First-principles data

SiO2 on biaxially strained Si0.5Ge0.5(001) (in-plane lattice constant of Si), Si dangling bond (backed by two Si and one Ge, a model of the Pb1 centre) near the interface, 1.0 Å into the Si0.5Ge0.5 from interface 1, total charge +1, reaction: Si-H + H in a bond of the channel → bare Si + H2 | HISS (remark: one path at one site in one model; the same calculation in HSE06 missed its lab check) | E(TS) − E(neutral DB) − E(H2, gas) − E(hole at Si0.5Ge0.5 VBM) 0.96 eV | final-state energy EFS measured from the separated neutral dangling bond, gas-phase H2 and hole at the top of the Si0.5Ge0.5 valence band 0.26 eV
gaseous MgBr(NH2)⁻, doublet, anion of: amidobromomagnesium | ωB97X-D3(BJ) | magnesium–bromine distance 2.486 Å | magnesium–nitrogen distance 1.945 Å | bond angle ∠(Br–Mg–N) 116 °